Computed values

formula	symmetry	functional	volume [Å³ per atom]
K2TaNbO6	Imm2	optB88-vdW	13.0